Computed values

[DFT (PBEsol)] Cs2PtCl3F3 (Fmm2, No. 42) (remark: doubtful: the cell and its end members may not have kept one structure): energy relative to the composition-weighted average of Cs2PtF6 and Cs2PtCl6 in their Fm-3m forms = 28.75 meV/atom
[HSEsol] Cs2PtClF5 (I4mm, No. 107) (remark: doubtful: it includes the strain energy of another functional's geometry): energy relative to the composition-weighted average of Cs2PtF6 and Cs2PtCl6 in their Fm-3m forms = 19.32 meV/atom